Computed values

At the rigid-ion Morse (force field) level, cubic barium zirconium oxide ((111)-plane biaxial strain: -1%) shows an elastic strain energy of 2.894 meV/atom and an average in-plane stress (tensile positive) of -3.170 GPa.